First-principles data

We ran r2SCAN+SOC on double perovskite Sr2YSbO6(010) surface (thickness t = 11.7 Å) and found that its calculated VBM–CBM gap is 2.94 eV.

We ran HSE06 on monoclinic Zr3PdPt3As4 (space group Cm, no. 8) and found that its calculated VBM–CBM gap is 1.24 eV.